Simulation summary

HSE06 predicts that orthorhombic ZnGeP₂ (Pmn2₁, No. 31) has a strong optical absorption onset E_onset at 10 μm⁻¹ of 2.437 eV, a R(589 nm) of 31.71 %, a refractive index at 589 nm of 3.541, an extinction coefficient k at 589 nm of 0.348, a refractive index at 193 nm of 2.274 and an extinction coefficient k at 193 nm of 2.437. When ZnGeP2 (chalcopyrite, I-42d) is measured, the refractive index is 3.1 (mid-infrared).
r²SCAN gives tetragonal Mg₂Mo₄NiRh₅ (I4/mmm, No. 139) (+2% equibiaxial strain in (001)) a computed energy band gap of 0.0 eV.
r²SCAN predicts that tetragonal TiAu₄ (I4/m, No. 87) (ε = +3% along [110], all other strain components zero) has a mean distance to the closest neighbouring atom of 2.821 angstrom, a minimum first-shell distance around Au of 2.815 angstrom and a maximum distance from Au to its first-shell neighbors of 3.150 angstrom.
PBEsol gives monoclinic Ni₃Ag₂Cu₂ (C2/m, No. 12) a ΔEf of 0.1 eV atom⁻¹.
Hartree-Fock predicts that CsK2AsO4 (I-42m) has a computed direct gap Eg,dir of 13.33 eV.
PET-OMat-S (machine-learned potential) predicts that NaTiSe2 (C2/c) has a frequency of the lowest Γ-point optical mode (negative values denote imaginary frequencies) of 53.19 cm^-1.
rVV10 gives tetragonal Zr₂Si (I4/mcm, No. 140) (uniaxial [110] strain of +2.4%) a computed energy band gap of 0.0 eV. As measured, unstrained Zr2Si (tetragonal, I4/mcm) has a band gap of 0 eV (metallic, no gap).
optB86b-vdW gives Nb2Co3Al (P4/mmm) (+1.5% biaxial strain in the (110) plane) a N(E) within ~0.2 eV of EF of 0.891 states/eV per atom.
mBJ gives tetragonal Sr₂AlNbO₆ (P4/mmm, No. 123) a mh* (harmonic average over directions) of 1.473 m_0.
evGW0@r2SCAN gives orthorhombic Se (C222₁, No. 20) (uniaxial [100] strain of +1%) a computed energy band gap of 1.8 eV. Experiment gives unstrained Se (hexagonal, P3121) a band gap of 1.77 eV.
HSE06 predicts that TaNi (Pmma) has a N(E) within ~0.4 eV of EF of 0.623 states/eV per atom.
r²SCAN gives orthorhombic Mg₄La₂AuAg (Amm2, No. 38) (Amm2-type order, 67% pairs of dissimilar atoms) a cell volume per atom of 25 Å³/atom.
PBE0 predicts that rhombohedral ZnGeO₃ (R3̄c, No. 167) (lattice fixed to that of ZnSnO₃) has a computed energy band gap of 2.3 eV.
MACE-MPA-0+D3(BJ) (machine-learned potential) predicts that monoclinic Al₅N₃As₂ (C2, No. 5) has a bulk modulus B of 144 GPa.
rVV10 predicts that triclinic C₈H₇BrO₂ (P1̄, No. 2) (at p = 6 GPa) has a frequency of the lowest Γ-point optical mode (negative values denote imaginary frequencies) of 68.22 cm^-1.
PBEsol predicts that orthorhombic Na₂MnS₂ (Ibam, No. 72) (remark: not the ground state) has an effective mass of electrons of 1.95 m_0.
PBEsol predicts that monoclinic PbCd₃S₄ (Pm, No. 6) (+1.5% equibiaxial strain in (001)) has a computed direct gap Eg,dir of 1.534 eV.
HSE06 predicts that hexagonal SiO₂ (P6₃22, No. 182) (uniaxial [0001] strain of -2.4%) (remark: doubtful) has a mh* (harmonic average over directions) of 1.545 m_0.
EAM (force field) predicts that rhombohedral Ag₃Co₃Al (R3m, No. 160) has a cell volume per atom of 15 Å³/atom.
rVV10 gives triclinic C₁₆H₈N₂ (P1̄, No. 2) an effective mass of electrons of 2.20 m_0.
LDA predicts that rhombohedral MgZnIn₂ (R3̄m, No. 166) (remark: doubtful) has a ⟨vF⟩ of 11.01 10⁵ m/s.
HSEsol predicts that NaBi2TaO6 (R3) (R3 order with 46% unlike pairs) (remark: doubtful: it includes the strain energy of another functional's geometry) has a configurational energy relative to the ordered R3 structure containing 100% unlike pairs of 42.44 meV atom⁻¹.
r²SCAN predicts that tetragonal ScPtCu₂ (P4/mmm, No. 123) has a single-crystal elastic constant C13 of 119.0 GPa, a single-crystal elastic constant C33 of 173.6 GPa, a single-crystal elastic constant C44 of 40.17 GPa, a ν (Hill average) of 0.377, a vL (polycrystal) of 4.370 km s⁻¹ and a polycrystalline shear wave velocity of 1.943 km s⁻¹.
EAM (force field) gives trigonal CoCuAl (P3m1, No. 156) a frequency of the lowest Γ-point optical mode (negative values denote imaginary frequencies) of 51.65 cm^-1.